{"compound": "the gas-phase dissociation W(C6H6)⁺ → W + C6H6⁺", "method": "ωB97M-V//ωB97X-D3(BJ)", "remark": "not checked against measurements; a ground state's spin is unsure", "dissociation energy at 0 K [eV]": 5.21}
{"compound": "gas-phase dissociation SiMe3I⁺ → SiMe3⁺ + I", "method": "ωB97M-V//ωB97X-D3(BJ)", "remark": "not checked against measurements", "dissociation energy at 0 K [eV]": 0.82}
{"compound": "the gas-phase dissociation PH(NHMe)2⁺ → PH(NHMe) + NHMe⁺ (rearranged)", "method": "ωB97M-V//ωB97X-D3(BJ)", "remark": "not checked against measurements", "dissociation energy at 0 K [eV]": 1.41}
{"compound": "gas-phase dissociation SnMe3(CH2Ph)⁺ → SnMe3⁺ + CH2Ph", "method": "ωB97M-V//ωB97X-D3(BJ)", "remark": "not checked against measurements", "dissociation energy at 0 K [eV]": 1.39}
{"compound": "the gas-phase dissociation Sb(NMe2)3⁻ → Sb(NMe2)2 + NMe2⁻", "method": "ωB97M-V//ωB97X-D3(BJ)", "remark": "not checked against measurements; the ion is at best metastable", "dissociation energy at 0 K [eV]": 1.57}
{"compound": "gas-phase dissociation (CF3CO)2O⁻ → CF3C(O)OCO⁻ (as loosely held pieces) + CF3", "system": "parent molecule: trifluoroacetic anhydride", "method": "ωB97M-V//ωB97X-D3(BJ)", "remark": "not checked against measurements", "dissociation energy at 0 K [eV]": 0.83}
{"compound": "formation of H⁺ and CClI2 by cleavage of the rearranged molecular ion CHClI2⁺ in the gas phase", "method": "ωB97M-V//ωB97X-D3(BJ)", "remark": "not checked against measurements", "dissociation energy at 0 K [eV]": 8.16}
{"compound": "gas-phase dissociation CF3OCH3⁻ (in loosely held pieces) → CF3OCH2⁻ (rearranged) + H", "system": "parent molecule: methyl trifluoromethyl ether", "method": "ωB97M-V//ωB97X-D3(BJ)", "remark": "not checked against measurements", "dissociation energy at 0 K [eV]": 2.53}